Computed values

We ran DD-RSH-CAM on a Pt_Mg center in ordered Mg0.25Zn0.75Se [P-43m] (chemically ordered alloy) (remark: spin-orbit coupling matters here, and is left out; less sure for a partly filled d or f shell; a charge may not be stable) and found that its transition level above valence band (+2/+1) is 0.00 eV, its transition level below conduction band (+2/+1) is 3.37 eV, its transition level above valence band (-1/-2) is 3.08 eV and its transition level below conduction band (-1/-2) is 0.29 eV.
When an extra Ir atom in amorphous Hf2Si2O5N2 (mean over cells' lowest sites) is calculated with DD-PBE0 on r²SCAN geometries (remark: not checked against measurements; a learned potential made the glass), the transition level above valence band (+3/+1) is 1.85 eV, the transition level above valence band (+1/0) is 2.75 eV and the transition level above valence band (0/-1) is 3.06 eV.
When Pt on Ta's site in Ta3N5 [Cmcm] (on the 8f site with 6 N neighbours at a mean 2.09 Å) is calculated with r²SCAN with HSE06 band edges (remark: spin-orbit coupling matters here, and is left out; less sure for a partly filled d or f shell; a charge may not be stable), the transition level above valence band (-1/-3) is 2.11 eV and the transition level below conduction band (-1/-3) is 0.16 eV.
When Si_Ge in free-standing puckered monolayer GeS is calculated with dielectric-dependent range-separated hybrid r²SCAN (remark: such values missed their lab check), the transition level above valence band (+1/0) is 0.72 eV, the transition level below conduction band (+1/0) is 2.74 eV and the transition level relative to the vacuum level (+1/0) is -5.42 eV.
When Y on Hf's site next to interstitial Cu in monoclinic HfO2 [P21/c] (in its lowest form at each charge) is calculated with r²SCAN (remark: not checked against measurements), the transition level above valence band (+2/+1) is 0.55 eV, the pressure coefficient of the transition level's height above the valence band (+2/+1) is -1 meV/GPa and the pressure coefficient of the transition level's depth below the conduction band (+2/+1) is 7 meV/GPa.
When N_O-Mg_Zn in IGZO (InGaZnO4) [P2/m] (ordered-cation cell, O site, neighbours 2 Ga + 2 Zn, d_avg = 1.99 Å, M = 2 μB (q = +3), M = 1 μB (q = +2), metastable at q = +3) is calculated with HSE (remark: one charge is never the lowest (negative U); the pair isn't bound at some charges), the transition level above valence band (+3/+2) is 0.79 eV and the transition level below conduction band (+3/+2) is 2.23 eV.
We ran HSE on substitutional tantalum on the molybdenum sublattice of a suspended 2H-MoS2 monolayer at 2% compressive biaxial strain (remark: such values missed their lab check) and found that its transition level above valence band (0/-1) is 0.62 eV, its transition level below conduction band (0/-1) is 1.88 eV and its transition level relative to the vacuum level (0/-1) is -5.67 eV.
When a Ni_Al center in Al7BN8 [Cm] (ordered alloy, Wyckoff position 4b, coordinated by 4 N at an average distance of 1.90 Å) is calculated with DD-RSH-CAM (remark: less sure for a partly filled d or f shell; a charge may not be stable; this method missed its lab check), the transition level above valence band (+3/+2) is 0.13 eV and the transition level below conduction band (+3/+2) is 5.76 eV.